Calculated properties

Sr3Hf2SnO9 (P-3m1) (-0.8% (0001) biaxial strain) was studied in PBEsol (remark: doubtful), where its harmonic average of the effective mass of holes over crystal directions equals 1.157 m_e.
Within GFN1-xTB (tight binding), 6H-SiC (P63mc) (+1% biaxial strain in the (0001) plane) is found to have a harmonic average of the effective mass of holes over crystal directions of 0.886 m_e, an E_strain of 3.404 meV atom⁻¹ and an average in-plane stress (σxx + σyy)/2 (tensile > 0) of 4.753 GPa. Measurements on unstrained SiC (6H, P63mc) find a hole mass of 1 m_e.
Within PBE, CSi2N4 (P2_1/m) is found to have a harmonic average of the effective mass of holes over crystal directions of 1.021 m_e.
SnSi3O8 (C2) was studied in PBE, where its harmonic average of the effective mass of holes over crystal directions equals 3.766 m_e.